1. MgGeAs2 in R-3m: r2SCAN calculated electronic band gap 0.00 eV
2. GaBPSb in P3m1, uniaxial strain ∥ [0001]: -1.5%: r²SCAN+D3(BJ) calculated direct band gap 1.062 eV
3. defect chalcopyrite HgGa2S4: PBEsol ρ 5.005 g/cc, average nearest-neighbor distance 2.322 Å, a-axis lattice constant 5.511 Å, length of lattice vector c 10.23 Å, average of the 4 shortest interatomic distances from the Hg site 2.539 Å [lab value: density = 5 g/cm³ (defect chalcopyrite), a = 5.507, c = 10.23 Å (tetragonal)]
4. Ga3NP2 in P3m1: B3LYP calculated direct band gap 0.471 eV